[r²SCAN ΔSCF on r²SCAN+rVV10 geometries] clean (100)-oriented TiN surface, N atom (bonded to 2 C and Si, and to Ti of the surface) of intact adsorbed SiH3(NMe2), surface concentration Γ = 0.86 nm⁻² (remark: not checked against measurements): initial-state part of the N 1s shift (relative to N bonded to 2 C and Si in gaseous SiH3(NMe2), after adding the adsorbate-free surface's work function) = 0.65 eV
[PBEsol ΔSCF on HSE06 geometries] SiO2 film on Si3N4, N atom (bonded to 2 Si at 1.68 to 1.72 Å and 1 Al at 1.86 Å; bonded to the added Al; 2.9 Å into the amorphous Si3N4 from the interface) at a Si dangling bond (backed by three N) with Al in place of the Si (charge -1; spin moment 1 μB; 2.1 Å into the amorphous Si3N4 from the interface) in a stack (remark: atoms' shifts narrowly missed their lab check; one small model of the interface): initial-state part of the N 1s shift (relative to the mean line inside the amorphous Si3N4 without the defect) = -1.63 eV, final-state (screening) part of the N 1s shift (relative to the mean line inside the amorphous Si3N4 without the defect) = 0.01 eV